Crystal & Symmetry & Method & Average volume per atom [Å3/atom] \\
\hline
Rb$_2$Ga$_2$As$_2$O & C2/m, no. 12 & HSE06 & 24.8 \\